Relaxed structures from a DFT study of interstitial Ga near the interface of amorphous Al2O3 on amorphous InGa3Zn2O8

They can include metastable forms and reference structures, such as a clean host or a free molecule. Learned potentials proposed many of the starting structures, and made any amorphous part.

A periodic cell (Al104Ga61In20O316Zn40, charge +1), relaxed in HSE06:
541
Lattice="11 11 0 -11 11 0 0 0 25.3497" pbc="T T T"
Ga -2.624 14.869 0.14
Ga -2.636 3.909 0.222
O -3.13 9.349 0.222
O 7.856 9.35 0.22
O 0.287 9.878 0.252
O 0.289 20.911 0.286
In 2.523 3.89 0.422
In 2.556 14.908 0.358
O -5.38 7.2 0.74
O 5.62 7.179 0.654
Zn -3.456 11.297 0.656
Zn 7.485 11.281 0.658
Zn -7.401 11.675 0.689
Zn 3.57 11.685 0.66
Ga -1.401 9.056 0.893
Ga -5.442 16.227 0.944
Ga 5.546 16.242 0.938
Ga -1.408 20.095 0.909
Ga 3.478 7.326 0.962
O -2.044 16.447 1.013
Ga 3.443 18.346 1
O -2.025 5.462 1.127
O 3.705 5.457 1.112
O 1.542 7.697 1.147
O 3.691 16.471 1.114
In 0.002 6.174 1.223
O -5.168 14.188 1.206
O 5.771 14.173 1.191
In -0.024 17.182 1.175
O 1.516 18.713 1.175
O -1.922 13.77 1.459
O -2.018 2.836 1.598
Zn 0.035 13.882 1.583
O 0.36 1.002 1.749
Zn -0.075 2.881 1.67
O 3.315 10.104 1.721
O 0.408 11.982 1.677
O -7.961 13.315 1.697
O 2.954 13.319 1.657
Zn 1.476 9.655 1.845
O -7.689 10.109 1.754
Zn -9.536 9.696 1.885
O -1.979 10.512 2.121
O 8.998 10.53 2.133
O 6.284 11.345 2.19
O -4.667 11.361 2.174
O 0.792 4.464 2.326
O -1.101 7.774 2.301
O 0.734 15.513 2.336
O -1.11 18.778 2.29
Ga -4.936 13.09 2.619
Ga 6.049 13.091 2.607
Zn -2.703 17.407 2.587
Zn -2.672 6.395 2.747
O 3.969 7.798 2.746
O -4.999 5.502 2.774
O -7.057 7.823 2.779
O -4.989 16.521 2.786
Ga -0.631 11.347 3.045
O -3.726 7.98 3.094
O 7.281 7.976 3.092
Ga 10.298 11.386 3.134
Zn -2.186 14.53 3.134
Zn -2.31 3.653 3.276
Ga -5.367 7.278 3.301
Ga 5.641 7.297 3.356
Ga 3.871 9.875 3.435
In -3.66 9.985 3.42
In 7.311 9.995 3.438
Ga 2.827 13.023 3.442
Ga -7.106 9.879 3.466
Ga -8.127 13.033 3.475
O 0.421 9.811 3.559
O 0.4 20.848 3.579
O 1.003 6.72 3.844
O 4.649 13.544 3.849
Ga -0.249 8.054 3.926
O -3.661 13.424 3.928
O 7.277 13.443 3.936
O -6.278 13.538 3.916
Zn -6.192 15.575 3.916
Zn 4.777 15.572 3.882
O 1.016 17.797 3.932
Ga -0.277 19.093 3.918
O -2.119 16.177 4.013
Ga 1.298 4.82 4.067
O -8.08 11.371 4.131
O 2.878 11.355 4.11
Ga 1.28 15.894 4.052
O -0.949 12.765 4.2
O -0.988 1.844 4.283
O -2.286 5.227 4.286
Zn 2.844 7.126 4.296
O 5.445 9.716 4.356
O -5.511 9.832 4.369
Zn 2.862 18.195 4.401
O 1.804 2.965 4.591
O 1.747 13.971 4.554
O 3.147 5.205 4.676
O 3.126 16.227 4.67
O 8.619 10.682 4.929
O 2.995 8.909 4.996
O -2.402 10.632 4.987
O -5.807 7.269 5.149
O -7.928 8.981 5.086
Zn -9.354 10.347 5.091
Zn 1.63 10.319 5.107
O 5.2 7.201 5.19
Ga -2.631 12.468 5.155
Ga 8.306 12.521 5.21
O -0.946 7.968 5.584
Ga -5.439 13.447 5.618
Ga 5.482 13.469 5.555
O -4.97 15.276 5.626
O 5.915 15.274 5.593
O -0.971 19.059 5.584
Zn -0.105 13.846 5.714
O 0.558 4.719 5.809
O 0.545 15.734 5.79
In -2.984 15.872 5.816
Zn -0.281 2.933 5.858
Ga 4.646 8.86 5.955
Ga -6.193 8.955 5.976
O 6.64 12.169 6.111
In -3.178 4.981 6.181
O -2.081 13.893 6.318
O -4.179 12.316 6.369
Zn 4.842 16.881 6.384
O -2.238 2.862 6.492
In 2.484 3.904 6.517
Zn 4.984 5.842 6.479
In 2.458 14.924 6.508
Zn -0.213 17.39 6.53
Zn -0.232 6.331 6.625
In -1.929 9.449 6.671
In 9.061 9.565 6.668
O 0.622 10.282 6.692
O 4.045 13.492 6.725
O 0.613 21.376 6.658
O -6.863 13.513 6.789
O -6.251 10.538 7.031
O 4.527 10.461 6.957
O -3.931 9.071 7.183
O 7.038 9.18 7.199
O -1.908 16.814 7.197
O 0.994 2.533 7.449
Ga 6.291 10.848 7.391
O 1.013 13.527 7.445
O 1.352 18.131 7.407
O -1.811 5.7 7.465
O 1.356 7.061 7.521
O 3.691 5.113 7.743
O -4.693 5.977 7.653
Ga -4.504 10.76 7.749
O 3.628 16.158 7.725
Ga 0.891 19.829 7.704
O -6.711 8.122 7.802
O 4.206 8.074 7.756
Ga 0.881 8.765 7.806
Zn 1.452 11.621 7.781
Zn -9.477 11.661 7.752
O -4.651 16.966 7.891
O 8.791 11.262 8.068
In -2.996 13.28 8.139
O -2.397 11.171 8.232
O -0.895 8.755 8.364
Ga 4.388 12.949 8.44
O -0.859 19.879 8.378
Ga -6.501 12.943 8.496
In 8.021 13.26 8.472
Ga 3.827 9.837 8.638
Ga -7.074 9.858 8.614
Zn 2.916 17.812 8.621
Zn 2.903 6.739 8.714
O 6.086 12.228 8.676
In -4.789 7.775 8.785
In 6.074 7.904 8.793
O -8.91 9.571 8.841
O 3.127 11.724 8.862
O -7.804 11.759 8.881
O -4.798 12.309 8.884
Zn -2.73 16.616 8.868
O 2.043 9.471 9.005
Ga 5.407 15.832 8.953
O -3.93 3.984 9.121
Ga -5.682 15.858 9.064
Ga 0.355 2.803 9.201
Ga 0.292 13.692 9.2
O -1.443 14.166 9.231
Zn -2.288 5.185 9.26
O -3.881 14.991 9.356
O -1.367 3.253 9.527
O -5.338 9.826 9.524
O 0.249 11.82 9.518
O 0.253 0.911 9.642
O 5.463 9.783 9.588
O 4.353 14.335 9.633
O -6.558 14.314 9.727
Ga 9.575 11.027 9.758
O -3.209 18.423 9.849
Ga -1.444 18.975 9.838
O 1.585 3.993 9.875
O -3.173 7.156 9.916
Ga -1.478 7.866 9.865
Ga -1.407 10.963 9.886
O -6.122 6.327 9.972
O 4.769 6.359 9.998
O 1.413 14.9 10.041
O -0.98 17.245 10.099
O -0.829 6.234 10.325
Zn -9.081 11.056 10.319
Zn 1.982 11.076 10.433
Zn 6.271 11.359 10.529
O 8.212 12.08 10.542
O 2.084 18.015 10.511
Zn -4.639 11.309 10.727
O 2.271 6.932 10.837
Ga 3.007 3.328 10.882
O -1.314 9.386 10.887
Ga 3.015 14.335 10.898
O -1.191 20.518 10.909
O -2.643 11.922 10.959
In -2.6 14.388 10.989
In 0.694 16.593 10.99
In 0.765 5.432 11.28
O -8.038 9.802 11.316
O 3.084 9.819 11.416
O -8.638 12.721 11.519
O 2.369 12.752 11.532
In -1.863 2.683 11.667
Zn -3.427 17.703 11.686
Zn -3.085 6.423 11.826
Ga 4.124 6.479 11.754
Ga 4.508 17.385 11.78
Ga 2.179 19.287 11.869
O 5.336 12.073 12.046
O 3.541 15.71 12.025
O -0.027 3.58 12.11
O 3.449 4.676 12.073
Ga 2.187 8.403 12.059
O -5.827 12.05 12.094
O -0.804 13.904 12.062
O -2.793 4.532 12.156
O -2.869 16 12.209
O 5.801 7.154 12.33
O -0.158 11.12 12.303
O -4.887 7.008 12.412
Zn -7.433 11.135 12.57
Ga -1.705 12.31 12.689
Ga -1.216 20.141 12.749
O -0.788 1.09 12.777
Ga 0.99 1.531 12.802
Ga -1.009 9.306 12.841
Zn 4.155 10.679 12.833
O 0.486 19.096 12.801
Ga 1.306 12.109 12.909
O -3.321 13.519 12.877
O 3.461 18.452 12.935
O -2.769 19.156 12.895
O -2.443 7.991 12.976
O 0.372 16.3 13.042
O 0.619 8.325 13.06
O 3.382 7.518 13.198
O 0.721 5.646 13.373
Ga 6.146 12.936 13.402
Ga -5.016 13.029 13.377
O -9.169 10.99 13.502
Ga -4.197 8.308 13.592
Ga 6.474 8.332 13.575
O 7.994 13.155 13.61
Al -0.257 14.709 13.552
O 5.983 14.739 13.64
O 2.378 10.897 13.722
Al -3.186 4.133 13.832
Zn 3.971 4.253 13.833
O -4.433 10.104 13.805
O 6.016 10.098 13.814
O -5.153 14.822 13.816
Al -3.299 15.235 13.752
Zn 4.122 15.203 13.759
Al 0.145 4.073 13.897
O 0.964 13.511 14.032
Al 0.528 17.764 14.038
O 1.352 2.768 14.05
O 9.711 10.045 14.338
Al 0.73 7.07 14.351
Ga 9.365 11.987 14.545
O -1.49 4.055 14.615
O -1.214 9.916 14.635
O -1.661 14.845 14.62
O -3.52 5.616 14.821
Al -7.389 7.453 14.799
O -3.546 16.661 14.825
Al 3.714 7.513 15.029
O -7.714 9.261 15.043
Ga -1.517 11.754 14.999
O 4.18 16.726 15.017
O 1.947 17.629 15.02
O 4.171 5.734 15.148
O -5.186 7.638 15.108
O -5.457 12.446 15.122
O 5.426 12.441 15.109
O -0.78 18.192 15.105
O 5.795 7.629 15.195
Al -9.066 10.442 15.156
Al -4.568 10.885 15.344
O 2.058 6.822 15.44
O -0.637 7.19 15.419
O 3.526 9.258 15.364
Al 2.195 10.408 15.394
Al 6.289 10.899 15.377
O 3.197 14.427 15.404
O 3.271 3.442 15.558
Al -5.149 5.833 15.64
Al -5.138 16.803 15.704
Al -1.02 19.932 15.715
O -0.508 1.899 15.841
Al 1.472 2.503 15.826
Al -2.221 6.452 15.761
O 7.956 11.373 15.828
Al 1.369 13.477 15.844
Al 2.41 16.069 15.819
Al -2.293 17.49 15.798
O 0.805 4.275 15.876
Al 2.488 5.125 15.936
O 0.733 15.216 15.938
O -8.739 11.927 16.031
Al -0.964 8.877 16.066
O 0.778 9.573 16.122
O -3.014 11.331 16.082
O 2.292 12.001 16.11
O 0.616 20.6 16.058
O -2.686 8.16 16.161
Al -6.205 13.749 16.212
Al 4.707 13.746 16.167
O -2.636 19.254 16.15
O -0.433 12.83 16.252
Al -1.205 3.544 16.392
Al -1.154 14.574 16.43
O -5.306 9.799 16.506
O 5.784 15.141 16.469
O 5.797 9.799 16.636
O -5.176 15.163 16.587
Al -4.368 8.233 16.731
Al -6.967 9.316 16.678
Al 6.705 8.25 16.805
O -7.055 7.596 16.886
O -1.965 16.172 16.945
O -2.014 5.15 16.97
O 8.101 13.846 16.952
O -2.879 13.858 17.043
Al 4.179 9.291 17.077
O -4.327 6.371 17.209
O 4.11 7.56 17.162
O -4.182 17.403 17.201
Al -3.69 4.396 17.366
Al -3.624 15.412 17.415
Al 8 12.17 17.45
O 2.583 16.286 17.549
O -8.112 10.157 17.601
Al -3.036 12.222 17.608
O 2.594 5.239 17.676
O 2.899 10.24 17.659
O -6.664 12.924 17.665
O 4.362 12.979 17.674
O 1.583 2.547 17.764
O 1.613 13.59 17.819
Al 1.124 20.579 17.813
Al 1.191 9.604 17.858
Al -8.288 11.984 17.904
Al 2.725 12.081 17.949
O -0.755 9.089 18.133
Al 2.897 17.93 18.132
O -0.627 3.453 18.202
Al 2.867 6.904 18.201
O 1.467 18.92 18.25
O 1.456 7.938 18.325
O -0.63 14.503 18.264
O -0.672 20.101 18.306
Al 1.21 4.298 18.39
O -4.471 11.598 18.39
O 6.604 11.605 18.364
O 9.442 11.798 18.419
Al 1.237 15.328 18.356
Al -0.015 1.788 18.532
O -4.12 8.538 18.468
O 6.954 8.523 18.543
Al -0.047 12.8 18.463
O 0.161 5.713 18.609
O -10.027 11.209 18.588
O 0.916 11.209 18.594
O -1.623 11.815 18.566
O 0.203 16.739 18.657
Al -3.709 6.831 18.929
Al -1.504 5.045 18.96
Al -0.209 7.409 18.997
Al -1.443 16.056 19.01
Al -3.659 17.817 18.991
Al -0.175 18.446 19.035
O -3.449 4.747 19.09
O -1.965 6.851 19.103
O -3.424 15.782 19.13
O -1.925 17.842 19.142
Al -5.854 12.532 19.232
Al 5.216 12.536 19.205
Al -4.586 10.038 19.42
Al -1.49 10.238 19.364
Al 9.566 10.289 19.381
O 4.707 9.35 19.483
Al 6.452 10.002 19.524
O -6.238 9.333 19.648
O -7.572 11.901 19.673
O 3.46 11.945 19.668
O 3.562 17.76 19.739
O 3.515 6.76 19.81
O 1.935 4.235 20.104
O -4.957 6.426 20.119
O 6.018 6.431 20.116
O -4.998 13.887 20.134
O 1.995 15.243 20.055
O 0.546 1.901 20.243
O -2.988 10.064 20.236
O 0.53 12.907 20.227
O 6.038 13.871 20.157
O 8.08 10.206 20.253
Al 4.936 7.832 20.543
Al -9.915 11.161 20.486
Al 1.019 11.17 20.471
Al -4.806 15.68 20.532
Al 6.224 15.672 20.53
Al -6.028 7.813 20.625
O -8.835 9.73 20.616
O 2.142 9.75 20.57
Al 3.833 10.462 20.643
O 5.737 11.42 20.631
O -1.154 4.691 20.684
O 0.232 7.468 20.712
Al -7.155 10.444 20.699
O -5.271 11.437 20.661
O -1.145 15.691 20.728
O 0.252 18.485 20.75
O -0.504 10.304 20.786
Al 3.035 16.486 20.817
O -0.472 21.381 20.819
Al 3.003 5.468 20.862
Al 1.41 14.018 21.204
Al 1.38 3.002 21.267
O 6.321 8.769 21.332
O 4.434 4.575 21.407
O 4.459 15.587 21.396
Al 1.788 8.149 21.516
Al -4.385 12.785 21.475
Al 6.661 12.759 21.483
Al 0.119 5.794 21.554
O -4.695 8.592 21.598
Al 0.148 16.797 21.579
Al 1.797 19.143 21.557
O 3.679 8.247 21.83
O -7.331 8.184 21.877
Al -3.322 9.549 21.899
Al 7.715 9.625 21.879
O -2.701 13.306 21.928
O 1.912 17.252 21.927
O -3.745 4.862 22.045
O 1.876 6.258 21.951
O 8.33 13.348 21.956
O -3.749 15.849 22.025
Al -2.066 4.192 22.141
Al -2.098 15.128 22.108
O 2.774 13.418 22.226
O -9.9 11.438 22.287
O 1.059 11.402 22.27
O -8.233 13.44 22.27
O 0.497 3.976 22.399
O 0.575 15 22.368
O -7.019 10.907 22.51
O 3.973 10.913 22.465
Al -0.306 10.157 22.588
Al 4.222 14.346 22.631
Al -0.283 21.207 22.607
O -1.829 9.027 22.718
Al -6.79 14.369 22.674
O -1.825 20.068 22.719
O -1.143 5.979 22.804
O 7.19 11.136 22.825
O -5.309 13.428 22.849
O 5.698 13.396 22.844
O -1.071 17.014 22.848
O -3.814 11.084 22.851
O 0.902 8.824 23.024
Al 2.547 11.804 23.012
Al -8.431 11.819 23.065
O 0.904 19.856 23.055
O 5.103 6.44 23.338
Al -4.359 5.764 23.442
Al 4.286 7.94 23.43
Al -2.478 12.356 23.435
Al -4.35 16.766 23.42
O -5.923 6.401 23.465
Al -1.677 7.446 23.544
Al -6.71 7.922 23.477
Al -5.543 10.804 23.522
Al 5.45 10.842 23.478
Al 8.557 12.433 23.474
Al -1.65 18.478 23.533
O -1.682 3.683 23.934
O -0.992 11.456 23.865
O 10.03 11.498 23.891
O -1.666 14.679 23.86
O -3.349 7.103 24.034
O 5.508 9.15 24.033
Al 0.094 14.972 24.014
O -3.343 18.126 23.968
Al 0.081 3.964 24.069
O -5.534 9.145 24.142
O -6.89 14.475 24.433
O 4.12 14.468 24.392
O -8.028 8.046 24.645
O 2.988 8.036 24.613
O 2.16 11.526 24.669
O -8.841 11.563 24.719
O -4.299 4.588 24.835
Al 1.145 8.378 24.756
O -3.429 12.915 24.833
Al -5.241 13.583 24.766
Al 5.758 13.572 24.764
O -4.312 15.581 24.799
Al 1.142 19.415 24.785
O 5.177 11.837 24.908
O -5.818 11.853 24.914
O 7.567 12.91 24.87
O 0.977 5.148 24.997
O -0.646 7.688 24.97
Al 6.656 8.194 25.002
O 0.594 13.585 25
O 0.978 16.133 24.989
O -0.655 18.733 24.984
O 0.58 2.605 25.084
Al -4.351 8.186 25.055
Al 0.449 0.763 25.237
Al 0.45 11.739 25.171
